Simulation summary

Crystal  Space group  System  Functional  Remark  Result
Fe2CoMn  P4/mmm, no. 123  -  PET-OMat-S (machine-learned potential)  -  elastic constant C44 145.9 GPa; Poisson's ratio (Hill average) 0.130; longitudinal speed of sound in a polycrystal 5.053 km/s; transverse speed of sound in a polycrystal 3.296 km/s; elastic Debye temperature 482.7 K
Fe6GaSn  P-6m2, no. 187  alternating spin-up and spin-down (0001) planes  GGA-PBEsol  -  volume 12 Å³/atom
GaAl2N3  P3m1  -  DFT-LDA  doubtful  mean electron mass 0.38 m_e
Zr2SiPb  Pmn21  -  DFT-LDA  -  energy of formation -0.5 eV/atom
K3Cu3As2  R-3m  +3% biaxial strain in the (0001) plane, other dimensions held  r²SCAN  doubtful  hole mass (harmonic mean over directions) 0.908 m_e
GeSb2S2Te2  R3m, no. 160  -  rev-vdW-DF2  -  lattice constant a 4.072 Å; lattice constant c 38.42 Å; density 5.737 g/cm³; mean distance to the nearest neighbour 2.819 Å
TaNbP2  Imm2, no. 44  biaxial ε∥ = +3%, (100) plane  GGA-PBEsol  -  longest distance from P to its first shell of neighbours 2.562 Å; strain normal to the (100) plane -2.410 %
CsTiBr3  P6_3/mmc, no. 194  under biaxial strain of +3% in the (0001) plane, other dimensions fixed  GGA-PBEsol  -  theoretical band gap 0.0 eV
HfNb3N4  Pm-3m, no. 221  -  GGA-PBEsol  -  density of states within about 0.2 eV of the Fermi level 0.457 states/eV per atom
Li2TaNbO6  R-3, no. 148  -  MACE-MPA-0 (machine-learned potential)  -  shear modulus (Hill average) 95.42 GPa; Young's modulus (Hill average) 233.7 GPa; elastic constant C11 266.2 GPa; elastic constant C12 56.12 GPa; elastic constant C13 94.57 GPa; elastic constant C33 250.2 GPa
W4Mo3  Fmmm, no. 69  -  LAK  -  density of states within about 0.2 eV of the Fermi level 0.439 states/eV per atom
ScMn6Sn6  P6/mmm, no. 191  -  SevenNet-0 (machine-learned potential)  -  volume 18 Å³/atom
SnSi3Ge4  P3m1  +1.2% biaxial strain in the (0001) plane  MACE-MPA-0 (machine-learned potential)  -  volume 24 Å³/atom
rocksalt scandium nitride  -  -  DFT-LDA  -  density of states within about 0.2 eV of the Fermi level 0.034 states/eV per atom; shear modulus (Hill average) 176.7 GPa; Young's modulus (Hill average) 420.9 GPa; elastic constant C11 465.1 GPa; elastic constant C12 107.9 GPa; elastic constant C44 175.5 GPa
VF2  P42/mnm  +1% biaxial strain in the (001) plane  GGA-PBEsol  doubtful  lowest optical phonon at the zone centre (negative if imaginary) 49.17 cm⁻¹
In4AlGaSe3S3  Cm, no. 8  -  PBE+D3(BJ)  -  lattice constant a 11.28 Å; lattice constant b 3.903 Å; lattice constant c 13.77 Å; density 5.203 g/cm³; mean distance to the nearest neighbour 2.544 Å; β of the conventional cell 110.6 °